- intermetallic Zr2Ti3Al (R-3m, No. 166): PBEsol+DMFT largest screened d-shell local moment in the paramagnetic phase 0.322 μ_B, max. instantaneous d moment 1.690 μ_B, quasi-particle mass in units of the bare band mass 1.181